{"formula": "gaseous Te(SMe)2", "case": "name: bis(methanethiolato)tellurium", "xc": "r²SCAN-D4//ωB97X-D3(BJ)", "remark": "not checked against measurements", "vertical ionization energy [eV]": 8.00, "adiabatic ionization energy [eV]": 7.68, "adiabatic electron affinity [eV]": 1.22, "anion vertical detachment energy [eV]": 2.18}
{"formula": "amorphous form of InGaZnO₄", "case": "O atom (bonded to 1 In, 1 Ga and 1 Zn at 1.82 to 2.11 Å), melt-quench model no. 7, without defects", "xc": "LAK on r²SCAN geometries", "remark": "such values missed their lab check; a learned potential made the glass", "quadrupole coupling C_Q of ¹⁷O [MHz]": 3.17}
{"formula": "reaction Cu(hfac)(cod)* + O* → Cu(CF3C(O)CC(CF3)O)(cod)* + OH* on Cu(111)", "case": "cod: 1,5-cyclooctadiene, hfac: hexafluoroacetylacetonate", "xc": "harmonic transition-state theory on optB88-vdW//rev-vdW-DF2", "remark": "the same calculation in rev-vdW-DF2 missed its lab check on barriers; the barrier may be too low, as DFT didn't follow the whole path", "log10 of the forward rate constant in s⁻¹ (200 °C, per site at unit coverages)": 8.5, "log10 of the forward rate constant in s⁻¹ (300 °C, per site at unit coverages)": 9.3, "log10 of the forward rate constant in s⁻¹ (400 °C, per site at unit coverages)": 9.8, "log10 of the backward rate constant in s⁻¹ (300 °C, per site at unit coverages)": 7.4}
{"formula": "Si(111), with one H on each top Si atom", "case": "etch step (*Si)GeH(OH)2 + HF(g) → *SiH + GeHF(OH)2(g) (HF breaking the last Ge-Si back bond), 1.15 nm² cell", "xc": "r²SCAN+rVV10", "remark": "this method missed its lab check on barriers", "activation barrier (from the adsorbed state) [eV]": 1.89, "transition-state energy (relative to the separated reactants) [eV]": 1.31, "reverse barrier (from the adsorbed products) [eV]": 1.84}
{"formula": "ferroelectric Pca2_1 Hf₀.₅Zr₀.₅O₂(111) film sandwiched between Ru(0001) electrodes under short-circuit conditions", "case": "6 cation planes thick, ordered alloy, hcp Ru strained to fit the film, abrupt single-domain model, polarization counted from cubic fluorite, with 1 O added for each outermost cation at its top interface, polarized away from the top interface", "xc": "LDA on r²SCAN+rVV10 geometries", "remark": "not checked against measurements", "out-of-plane electric field in the film (negative if it opposes the polarization) [MV/cm]": -3.3}
{"formula": "α-PbO₂-type TiO₂ with 1 Sr substituted for Ti and 1 O vacancy per 16 formula units", "case": "stress-free, lowest-energy arrangement identified", "xc": "DFT-PBEsol", "remark": "the same calculation in r2SCAN+rVV10 missed its lab check; the rutile cell is partly reconstructed; the rutile cell can't hold a distortion that may lower it; the α-PbO2-type cell is partly reconstructed; these methods wrongly put other TiO2 phases below rutile; the α-PbO2-type cell's phonons weren't tested", "energy relative to the rutile phase [meV per formula unit]": -52.0}
{"formula": "HfO2", "sg": "Pca21", "case": "Si on Hf's site, in its lowest form at each charge", "xc": "DFT-HSE06", "remark": "not checked against measurements", "relaxation volume (charge -1, Fermi level at the valence band top) [Å³]": 3.2, "relaxation volume (charge -1, Fermi level at the conduction band bottom) [Å³]": 1.8}
{"formula": "dissociation step *MoN(CO)₂ → *MoN(CO) + *CO on the (110) facet of Mo", "xc": "r²SCAN+rVV10//rev-vdW-DF2", "remark": "the same calculation in rev-vdW-DF2 missed its lab check", "activation barrier from the adsorbed reactant [eV]": 0.34}